| Crystal | Space group | Functional | Interband ε2 (3 eV) | Interband ε2 (5 eV) |
|---|---|---|---|---|
| Pt3Cu2Ag | P-3m1 | DFT-r2SCAN | 10 | 5.1 |
| BaCaRh4 | F-43m | DFT-r2SCAN | 11 | 6.0 |